First-principles data

| Formula | Space group | Functional | Elastic Debye temperature [K] |
|---|---|---|---|
| Ga2Ba2O5 | C2/m | GGA-PBEsol | 378.2 |
| InSr2SbO6 | C2/m | GGA-PBEsol | 429.8 |
| ZnCuSr2 | R3m | r2SCAN+D3(BJ) | 162.3 |
| Zn5S4Te | I-4m2 | DFT-LDA | 325.0 |